Simulation summary

hydrogenated a-SiCN containing 39 atom % H (Si$_{36}$N$_{22}$C$_{28}$H$_{54}$ supercell), reaction Si-C + H2S → Si-SH + H-C of one molecule with one Si-C bond, at one 1.85 Å bond picked as typical, with the attacked Si bonded to 1 H, 1 N and 2 C, and the leaving C to 1 H and 3 Si at angles of 106°, 110° and 116° to the bond, before the molecule comes | r2SCAN+rVV10 (remark: the glass is a bond-switching model) | Bader charge on the attacked Si atom: 2.83 e | Bader charge of the leaving carbon: -2.12 e
amorphous SiO2 of low density, reaction Si-O + HF → Si-F + H-O of one molecule with one Si-O bond, at one 1.62 Å bond picked as typical, with the attacked Si bonded to 4 O, and the leaving O to 2 Si at an angle of 125° to the bond, before the molecule comes | r2SCAN+rVV10 (remark: the glass is a bond-switching model) | Bader charge on the attacked Si atom: 3.26 e | Bader charge of the leaving oxygen: -1.63 e
Si$_{36}$F$_8$O$_{68}$ model of FSG (SiOF) containing 7 atom % F, reaction Si-F + NH3 → Si-NH2 + HF of one molecule with one Si-F bond, at one 1.58 Å bond picked as typical, with the attacked Si bonded to F at 1.58, O at 1.60, O at 1.61 and O at 1.61 Å, and the leaving F to 1 Si, at the transition state | r2SCAN+rVV10 (remark: the glass is a bond-switching model) | Bader charge on the attacked Si atom: 3.23 e | Bader charge of the leaving fluorine: -0.80 e | Bader charge of the molecule-derived N: -1.53 e | partial charge (Bader) on the transferred H: 0.60 e
Si$_{36}$O$_{75}$H$_6$ model of amorphous SiO$_2$ with a 1:6 OH-to-Si ratio, reaction Si-O + H2 → Si-H + H-O of one molecule with one Si-O bond, in the reactant complex for cleavage of one typical Si–O bond (length 1.61 Å, Si–O–Si angle 134°, Si center bound to 4 O, departing O to 2 Si) | r2SCAN+rVV10 (remark: the glass is a bond-switching model) | Bader charge on the attacked Si atom: 3.27 e | Bader charge of the leaving oxygen: -1.63 e | Bader effective charge of the attacking H atom from the molecule: 0.03 e | partial charge (Bader) on the transferred H: -0.02 e
methylated silica glass (SiCOH) with equal numbers of methyl groups and Si atoms (simulation cell Si$_{22}$C$_{22}$O$_{33}$H$_{66}$), reaction Si-O + HF → Si-F + H-O of one molecule with one Si-O bond, at one 1.63 Å bond picked for a low product, with the attacked Si bonded to 3 O and 1 C, and the leaving O to 2 Si at an angle of 135° to the bond, before the molecule comes | r2SCAN+rVV10 (remark: the glass is a bond-switching model) | Bader charge on the attacked Si atom: 3.15 e | Bader charge of the leaving oxygen: -1.64 e
hydrogenated amorphous silicon carbide (SiC:H) with 42% H (modelled as Si40C44H60), reaction Si-CH3 + H2O → Si-OH + CH4 of one molecule with one Si-CH3 bond, at one 1.89 Å bond picked for a low product, with the attacked Si bonded to 3 C and 1 Si, and the leaving C to 3 H and 1 Si at angles of 107°, 107° and 119° to the bond, at the transition state | r2SCAN+rVV10 (remark: the glass is a bond-switching model) | Bader charge on the attacked Si atom: 2.09 e | Bader charge of the leaving carbon: -0.56 e | Bader charge of the molecule-derived O: -1.35 e | partial charge (Bader) on the transferred H: 0.48 e
P-doped silica glass (PSG, atomic P/Si = 1/8, Si$_{32}$P$_4$O$_{74}$ supercell), reaction Si-O + HCl → Si-Cl + H-O of one molecule with one Si-O bond, at the TS for cleavage of one typical Si–O bond (length 1.63 Å, Si–O–Si angle 156°, Si center bound to 4 O, departing O to 2 Si) | r2SCAN+rVV10 (remark: the glass is a bond-switching model; the highest of 3 saddles; a higher saddle may lie on the way) | Bader charge on the attacked Si atom: 3.13 e | Bader charge of the leaving oxygen: -1.46 e | Bader charge of the molecule-derived Cl: -0.73 e | partial charge (Bader) on the transferred H: 0.66 e
Si-rich hydrogenated amorphous silicon nitride (a-SiN:H, 13 at.% H, Si$_{52}$N$_{56}$H$_{16}$ supercell), reaction Si-N + NH3 → Si-NH2 + H-N of one molecule with one Si-N bond, before the molecule arrives at one representative 1.75 Å Si–N bond, attacked Si coordinated by 4 N, leaving N by 3 Si at 118° and 127° to that bond | r2SCAN+rVV10 (remark: the glass is a bond-switching model) | Bader charge on the attacked Si atom: 3.08 e | Bader charge of the leaving nitrogen: -2.30 e
amorphous Si2N2O, reaction Si-O + HBr → Si-Br + H-O of one molecule with one Si-O bond, at one 1.63 Å bond picked for a low transition state and for a low product, with the attacked Si bonded to 3 O and 1 N, and the leaving O to 2 Si at an angle of 120° to the bond, at the transition state | r2SCAN+rVV10 (remark: a learned potential made the glass; the attacked bond doesn't fully break) | Bader charge on the attacked Si atom: 3.18 e | Bader charge of the leaving oxygen: -1.57 e | Bader charge of the molecule-derived Br: -0.59 e | partial charge (Bader) on the transferred H: 0.57 e
a-SiOₓ (x = 1.5, Si$_{44}$O$_{66}$ model), reaction Si-O + HF → Si-F + H-O of one molecule with one Si-O bond, at one 1.63 Å bond picked as typical, with the attacked Si bonded to 3 O and 1 Si, and the leaving O to 2 Si at an angle of 137° to the bond, at the transition state | r2SCAN+rVV10 (remark: the glass is a bond-switching model) | Bader charge on the attacked Si atom: 2.29 e | Bader charge of the leaving oxygen: -1.55 e | Bader charge of the molecule-derived F: -0.83 e | partial charge (Bader) on the transferred H: 0.69 e
amorphous Y2Si2O7, reaction Si-O + H2O → Si-OH + H-O of one molecule with one Si-O bond, at one 1.62 Å bond picked as typical, with the attacked Si bonded to 4 O, and the leaving O to 1 Si and 2 Y at angles of 96° and 122° to the bond, before the molecule comes | r2SCAN+rVV10 (remark: a learned potential made the glass) | Bader charge on the attacked Si atom: 3.21 e | Bader charge of the leaving oxygen: -1.56 e
amorphous SiOCN with 11% H (modelled as Si40O40N18C10H14), reaction Si-C + H2O → Si-OH + H-C of one molecule with one Si-C bond, at one 1.88 Å bond picked as typical, with the attacked Si bonded to 2 O, 1 N and 1 C, and the leaving C to 4 Si at angles of 105°, 111° and 122° to the bond, at the transition state | r2SCAN+rVV10 (remark: the glass is a bond-switching model) | Bader charge on the attacked Si atom: 3.13 e | Bader charge of the leaving carbon: -2.52 e | Bader charge of the molecule-derived O: -1.38 e | partial charge (Bader) on the transferred H: 0.43 e
amorphous Si4O5N2, reaction Si-N + HF → Si-F + H-N of one molecule with one Si-N bond, at one 1.84 Å bond picked for a low product, with the attacked Si bonded to 3 O and 1 N, and the leaving N to 3 Si at angles of 110° and 142° to the bond, with the molecule beside it, before it reacts | r2SCAN+rVV10 (remark: a learned potential made the glass) | Bader charge on the attacked Si atom: 3.20 e | Bader charge of the leaving nitrogen: -2.24 e | Bader charge of the molecule-derived F: -0.81 e | partial charge (Bader) on the transferred H: 0.73 e
a-SiN:H with 20 at.% H (Si$_{44}$N$_{62}$H$_{26}$ model), reaction Si-H + CH3OH → Si-OCH3 + H2 of one molecule with one Si-H bond, at one 1.47 Å bond picked for a low transition state, with the attacked Si bonded to 1 H and 3 N, and the leaving H to 1 Si, in the product | r2SCAN+rVV10 (remark: the glass is a bond-switching model) | Bader charge on the attacked Si atom: 3.11 e | Bader charge of the molecule-derived O: -1.38 e
non-crystalline silicon oxycarbide containing 9 atom % C but no H (simulation cell Si$_{42}$C$_{10}$O$_{64}$), reaction Si-C + NH3 → Si-NH2 + H-C of one molecule with one Si-C bond, at one 1.96 Å bond picked for a low product, with the attacked Si bonded to 3 O and 1 C, and the leaving C to 4 Si at angles of 105°, 106° and 127° to the bond, in the product | r2SCAN+rVV10 (remark: the glass is a bond-switching model) | Bader charge on the attacked Si atom: 3.22 e | Bader charge of the leaving carbon: -2.07 e | Bader charge of the molecule-derived N: -1.70 e | partial charge (Bader) on the transferred H: 0.06 e
amorphous SiBCN with 8% H (modelled as Si28B24N54C8H10), reaction Si-C + H2O → Si-OH + H-C of one molecule with one Si-C bond, at one 1.82 Å bond picked for a low transition state, with the attacked Si bonded to 3 N and 1 C, and the leaving C to 1 B and 2 Si at angles of 106° and 133° to the bond, at the transition state | r2SCAN+rVV10 (remark: the glass is a bond-switching model; other bonds change too; the attacked bond doesn't fully break) | Bader charge on the attacked Si atom: 3.06 e | Bader charge of the leaving carbon: -2.45 e | Bader charge of the molecule-derived O: -1.27 e | partial charge (Bader) on the transferred H: 0.42 e
methyl-terminated OSG (SiCOH) with Me/Si ≈ 0.67 (Si$_{27}$C$_{18}$O$_{45}$H$_{54}$ cell), reaction Si-CH3 + CH3OH → Si-OCH3 + CH4 of one molecule with one Si-CH3 bond, for a single bond of 1.83 Å chosen as representative, the attacked Si having 3 O and 1 C nearest neighbours and the leaving C having 3 H and 1 Si at 108°, 111° and 113° to the bond, before the molecule is introduced | r2SCAN+rVV10 (remark: the glass is a bond-switching model) | Bader charge on the attacked Si atom: 3.15 e | Bader charge of the leaving carbon: -0.78 e
amorphous Al2SiO5, reaction Si-O + H2O → Si-OH + H-O of one molecule with one Si-O bond, at one 1.66 Å bond picked as typical, with the attacked Si bonded to 4 O, and the leaving O to 1 Si and 2 Al at angles of 106° and 116° to the bond, at the transition state | r2SCAN+rVV10 (remark: a learned potential made the glass; other bonds change too; the highest of 2 saddles; the attacked bond doesn't fully break; a higher saddle may lie on the way) | Bader charge on the attacked Si atom: 3.22 e | Bader charge of the leaving oxygen: -1.55 e | Bader charge of the molecule-derived O: -1.43 e | partial charge (Bader) on the transferred H: 0.70 e
a-Si:H with 10 at.% H (H$_{12}$Si$_{108}$ model), reaction Si-Si + H2 → Si-H + H-Si of one molecule with one Si-Si bond, at one 2.44 Å bond picked as typical, with the attacked Si bonded to 4 Si, and the leaving Si to 4 Si at angles of 99°, 107° and 132° to the bond, with the molecule beside it, before it reacts | r2SCAN+rVV10 (remark: a learned potential made the glass) | Bader charge on the attacked Si atom: -0.02 e | Bader charge of the leaving silicon: -0.02 e | Bader effective charge of the attacking H atom from the molecule: -0.06 e | partial charge (Bader) on the transferred H: -0.01 e
organosilicate glass (SiCOH) with CH2 as a quarter of its bridges (modelled as Si32C16O48H32), reaction Si-O + HF → Si-F + H-O of one molecule with one Si-O bond, at one 1.62 Å bond picked for a low transition state, with the attacked Si bonded to 3 O and 1 C, and the leaving O to 2 Si at an angle of 127° to the bond, with the molecule beside it, before it reacts | r2SCAN+rVV10 (remark: the glass is a bond-switching model) | Bader charge on the attacked Si atom: 3.14 e | Bader charge of the leaving oxygen: -1.64 e | Bader charge of the molecule-derived F: -0.79 e | partial charge (Bader) on the transferred H: 0.75 e
a-SiOₓ (x = 1.75, Si$_{40}$O$_{70}$ model), reaction Si-O + H2O → Si-OH + H-O of one molecule with one Si-O bond, unreacted molecule beside one Si–O bond (1.63 Å, chosen for a low saddle-point energy), Si under attack 4-fold coordinated by O, leaving O 2-fold by Si at 137° to the bond | r2SCAN+rVV10 (remark: the glass is a bond-switching model) | Bader charge on the attacked Si atom: 3.27 e | Bader charge of the leaving oxygen: -1.63 e | Bader charge of the molecule-derived O: -1.26 e | partial charge (Bader) on the transferred H: 0.64 e
borosilicate glass with four B to 15 Si (modelled as Si30B8O72), reaction Si-O + H2O → Si-OH + H-O of one molecule with one Si-O bond, at one 1.62 Å bond picked as typical, with the attacked Si bonded to 4 O, and the leaving O to 2 Si at an angle of 136° to the bond, with the molecule beside it, before it reacts | r2SCAN+rVV10 (remark: the glass is a bond-switching model) | Bader charge on the attacked Si atom: 3.28 e | Bader charge of the leaving oxygen: -1.63 e | Bader charge of the molecule-derived O: -1.26 e | partial charge (Bader) on the transferred H: 0.62 e
OSG network (SiCOH) of composition Si$_{30}$C$_{10}$O$_{55}$H$_{30}$ with a third as many CH3 groups as silicon atoms, reaction Si-O + HCl → Si-Cl + H-O of one molecule with one Si-O bond, unreacted molecule next to one representative bond, d(Si–O) = 1.63 Å, ∠Si–O–Si = 144°, attacked Si bound to 3 O + 1 C, leaving O to 2 Si | r2SCAN+rVV10 (remark: the glass is a bond-switching model) | Bader charge on the attacked Si atom: 3.15 e | Bader charge of the leaving oxygen: -1.64 e | Bader charge of the molecule-derived Cl: -0.44 e | partial charge (Bader) on the transferred H: 0.41 e
vitreous Hf$_2$Si$_2$O$_5$N$_2$, reaction Si-N + H2O → Si-OH + H-N of one molecule with one Si-N bond, at one 1.69 Å bond picked as typical, with the attacked Si bonded to 2 O and 2 N, and the leaving N to 3 Si at angles of 120° and 151° to the bond, at the transition state | r2SCAN+rVV10 (remark: a learned potential made the glass; other bonds change too; the attacked bond doesn't fully break) | Bader charge on the attacked Si atom: 3.16 e | Bader charge of the leaving nitrogen: -2.17 e | Bader charge of the molecule-derived O: -1.40 e | partial charge (Bader) on the transferred H: 0.53 e